We ran r2SCAN on cobalt substituting for aluminum at the coincidence interface between Al-terminated θ-CuAl₂(001) and O-terminated α-quartz SiO₂(0001) (ground-state solute site, one solute per 1.08 nm² of interface, lattice-matched at 3:5 surface cells with a 15° twist, SiO₂ strained by 3.5% and -0.4%) (remark: an idealized interface, with no sites tried inside the SiO2; the partner has distorted) and found that its shortest Co-Al distance from the solute is 2.32 Å, its shortest Co-Cu distance from the solute is 2.39 Å, its Hirshfeld magnetic moment of the Co solute is 0.00 μB and its Voronoi volume of the Co solute is 13.1 Å³.